Calculated properties

La3NiPd4 (No. 174) by r2SCAN meta-GGA => energy of formation -0.74 eV/atom